First-principles data

According to optB88-vdW//r2SCAN+rVV10, (tert-butylimido)tris(dimethylamido)tantalum adsorbed on a full inhibitor layer of aniline (bound by aniline → C6H6N* + ½ H2; 5.4 per nm²), less one molecule per cell, on clean (111) surface of copper (slab cell with a surface area of 1.48 nm²) (remark: not checked against measurements) has a ΔE_ads for the molecularly adsorbed state (negative = stable) of -0.92 eV. At the rev-vdW-DF2//r2SCAN+rVV10 level, HfCl4 adsorbed on a full inhibitor layer of HCOOH (bound by HCOOH + OH* → CHO2* + H2O; 6.7 per nm²) on amorphous HfO₂ with 6.7 OH/nm² (slab cell with a surface area of 1.19 nm²) (remark: not checked against measurements; one patch of a glass that a learned potential made) shows a ΔE_ads for the molecularly adsorbed state (negative = stable) of -1.03 eV. According to RPBE//r2SCAN+rVV10, tetrakis(tert-butoxo)hafnium adsorbed on TiN(111), with a full layer of NH in the places of the next N (1.47 nm² cell) (remark: not checked against measurements) has a ΔE_ads for the molecularly adsorbed state (negative = stable) of 0.86 eV. At the optB88-vdW//r2SCAN+rVV10 level, HfCl4 adsorbed on a full inhibitor layer of pyridine (bound by pyridine → C5H4N* + ½ H2; 5.2 per nm²), less one molecule per cell, on bare cubic TaN(100), distorted (1.54 nm² cell) (remark: not checked against measurements; its electronic state is in doubt; the ideal slab's distortion is peculiar to this cell) shows a ΔE_ads for the molecularly adsorbed state (negative = stable) of -1.96 eV.